compound & symmetry & method & result \\
\hline
monoclinic YCrNbO$_7$ & P2/c & r2SCAN+rVV10 & net magnetic moment 0.0 μB/atom \\
Au3IrOF4 & P-1 & r2SCAN meta-GGA & calculated band gap 0.0 eV \\